Compound  System  Theory  Remark  Shortest Pt-Al bond length between adsorbate and surface [angstrom]
Pt(MeCp)Me3 adsorbed on bare RuAl(110)  non-dissociative adsorption, θ = 1.00 nm⁻²  rev-vdW-DF2  partly dissociated, with a bond stretched by over 18%; at best metastable, as a reacted form is lower in r2SCAN+rVV10  2.38